Computed values

| formula | case | functional | remark | log10 of the elementary-step rate constant in s⁻¹ from the adsorbed state at T = 25 °C | log10 of the elementary-step rate constant in s⁻¹ from the adsorbed state at T = 250 °C | log10 of the elementary-step rate constant in s⁻¹ from the adsorbed state at T = 600 °C |
|---|---|---|---|---|---|---|
| bare α-quartz SiO2(0001), closed by siloxane bridges | etch step (*O)3SiF + HF(g) + H2O(g) → (*O)2SiF2 + *OH + H2O(g) (HF breaking the Si-O back bond, with H2O as the proton's relay; once the site has reacted with 1 HF), 1.44 nm² cell | transition-state theory on HSE06-D3(BJ)//r2SCAN+rVV10 | r2SCAN+rVV10 missed its lab check on barriers; the products lie above the transition state | -0.3 | 4.6 | 7.1 |